[DFT-PBEsol] Na5LiCl4Br2 (#5) (remark: doubtful): direction-averaged hole mass m_h (harmonic mean) = 1.618 m_e
[rev-vdW-DF2] GeBiSbSe4 (#160): direction-averaged hole mass m_h (harmonic mean) = 0.290 m_e
[PBE+D3] LiCuCl2 (#156) (remark: doubtful): direction-averaged hole mass m_h (harmonic mean) = 1.614 m_e
[PBE+D3(BJ)] WMoS2Se2 (#8): direction-averaged hole mass m_h (harmonic mean) = 0.816 m_e
[mBJ] Mg3ZnSi2O8 (#164) (remark: doubtful): direction-averaged hole mass m_h (harmonic mean) = 2.202 m_e
[revPBE] ZrTi3S4O4 (#8): direction-averaged hole mass m_h (harmonic mean) = 2.250 m_e
[DFT-PBEsol] Zn3CdS2Se2 (#6): direction-averaged hole mass m_h (harmonic mean) = 0.251 m_e
[PBE+D3(BJ)] AuGaO3 (#9): direction-averaged hole mass m_h (harmonic mean) = 1.366 m_e
[PBE+D3(BJ)] W2MoS3Se3 (Cm): direction-averaged hole mass m_h (harmonic mean) = 0.749 m_e
[PW91] HfGeO4 (Cmmm): direction-averaged hole mass m_h (harmonic mean) = 1.739 m_e
[DFT-PBEsol] Rb3B2Ta3O12 (#189) (remark: doubtful): direction-averaged hole mass m_h (harmonic mean) = 3.066 m_e
[WC] MgCd4Se3Te2 (#160): direction-averaged hole mass m_h (harmonic mean) = 0.205 m_e